Simulation summary

PtNi8Si4B2 (I-42m, no. 121)
functional: r2SCAN
electrons per atom (filled shells, Ni 3d): 8.9
band centre from the Fermi level (filled shells, Ni 3d): -2.68 eV
electrons per atom (filled shells, Pt 5d): 9.0
band centre from the Fermi level (filled shells, Pt 5d): -4.97 eV
electrons per atom (filled shells, Si 3p): 3.0
band centre from the Fermi level (filled shells, Si 3p): -5.10 eV

MgPtCm2O6 (P2_1/c, no. 14)
functional: r2SCAN
volume: 12 Å³ per atom

Mn2AsO5H (Pnnm, no. 58)
functional: HSE06
sizes of the largest moments within atomic spheres (Mn): 4.26 μB

Rb2InGaBr6 (Fm-3m)
functional: r²SCAN+rVV10
nearest neighbours (In–Br): 2.68 Å
nearest neighbours (Ga–Br): 2.86 Å
nearest neighbours (Rb–Br): 3.92 Å